We ran GGA-PBEsol on BaHf2O6Sr (P4/mmm) (P4/mmm atomic arrangement with 67% mixed pairs) and found that its energy relative to the P4/mmm order with 33% unlike pairs is 2.022 meV/atom.
When Ba2FeNbO6 (I4/mmm) is calculated with PBE+U (remark: doubtful: it includes the strain energy of another functional's geometry), the energy relative to the P4/mmm order with 33% unlike pairs is -47.97 meV/atom.
When AgAuMg6 (P4/mmm) (P4/mmm atomic arrangement with 67% mixed pairs) is calculated with EAM (force field), the energy relative to the P4/mmm order with 33% unlike pairs is 0.068 meV/atom.
When KLaO6Ti2 (Fm-3m) is calculated with HSEsol (remark: doubtful: it includes the strain energy of another functional's geometry), the energy relative to the P4/mmm order with 33% unlike pairs is 58.84 meV/atom.